First-principles data

We ran DFT (r2SCAN) on SrLaTcN₄ [#11] and found that its energy above hull is 0.0 meV/atom, its cohesive energy is 5.41 eV/atom and its density is 5.24 g/cm³.